NiO (R-3m) (uniaxial strain ε = +3% along [11-20]) was studied in DFT (PBEsol), where its magnetization M equals 0.00 Bohr magnetons per atom.
Within SCAN, Fe4GaAlB4 (Cmmm) (spins ferromagnetic) is found to have a magnetization M of 0.60 Bohr magnetons per atom.
Mn5Co3 (Im-3m) was studied in r²SCAN+rVV10, where its magnetization M equals 2.52 Bohr magnetons per atom.
Within MS2, MnCoF4 (Cmmm) (uniaxial strain ε = +1.6% along [100]) is found to have a magnetization M of 0.33 Bohr magnetons per atom.
Rb2MnTe2 (Ibam) (-0.75% biaxial strain in the (001) plane) was studied in DFT (PBE), where its magnetization M equals 1.00 Bohr magnetons per atom.
Within TPSS, ZrMn2 Laves phase is found to have a magnetization M of 0.42 Bohr magnetons per atom.
BaTi2V2O9 (Pmmn) was studied in PBE+U, where its magnetization M equals 0.14 Bohr magnetons per atom.
Within PW91, a sheet of FeI2 is found to have a magnetization M of 1.33 Bohr magnetons per atom.
NaMnO2 (P2/c) ((010) in-plane biaxial strain of -2.4%) was studied in PBE+U, where its magnetization M equals 0.00 Bohr magnetons per atom.
Fe5Rh4Ir (P4/m) was studied in AM05, where its magnetization M equals 2.12 Bohr magnetons per atom.
ZrTi2TaVN5 (Imm2) (uniaxial strain ε = -4.5% along [001]) was studied in r2SCAN meta-GGA, where its magnetization M equals 0.18 Bohr magnetons per atom.
TiNbO4 (I-4m2) was studied in DFT (PBE), where its magnetization M equals 0.11 Bohr magnetons per atom.
Within r2SCAN meta-GGA, Cs2RbCoF5 (P4/mbm) is found to have a magnetization M of 0.33 Bohr magnetons per atom.
Within DFT (PBE), A-Gd2O3 is found to have a magnetization M of 2.80 Bohr magnetons per atom.
NiCoIn (P3m1) was studied in LAK, where its magnetization M equals 0.69 Bohr magnetons per atom.
A sheet of VWSe4 was studied in DFT (PBE) (remark: doubtful), where its magnetization M equals 0.06 Bohr magnetons per atom.
Within DFT-LDA, Co3Ag (P-6m2) is found to have a magnetization M of 1.16 Bohr magnetons per atom.
PtRhCo2 (P2/m) was studied in WC, where its magnetization M equals 1.14 Bohr magnetons per atom.
ScTiAl2O6 (P-3m1) (at the lattice parameters of ScYAl2O6) was studied in rSCAN, where its magnetization M equals 0.10 Bohr magnetons per atom.
Within HSE06 hybrid DFT, MnO (I-4m2) is found to have a magnetization M of 0.00 Bohr magnetons per atom.
Within DFT (PBEsol), ordered FeSn0.5Si0.5 (P-6m2) (pressurized to 3 GPa) is found to have a magnetization M of 0.55 Bohr magnetons per atom.
ScBi2FeO6 (R3) was studied in DFT (PBE), where its magnetization M equals 0.50 Bohr magnetons per atom.
Within RPBE, HgBa2CoO4 (P4/mmm) is found to have a magnetization M of 0.24 Bohr magnetons per atom.
ZrMnSi (Pnma) (moments aligned ferromagnetically) was studied in DFT (PBE), where its magnetization M equals 0.50 Bohr magnetons per atom.